First-principles data

1. c-indium sesquioxide, P-on-O substitution, charge +2, spin 1/2, about C1 symmetry, nucleus: In with 5 O at 2.09 to 2.22 Å and 1 P at 2.64 Å, 2.64 Å from the atom with the most spin: r²SCAN on HSE06 geometries (remark: this charge is never the stable one; the isotropic part lacks core polarization) indium-115 isotropic HFC constant 17.2 MHz, axial component of the ¹¹⁵In hyperfine tensor, (A∥ − a<sub>iso</sub>)/2 12.2 MHz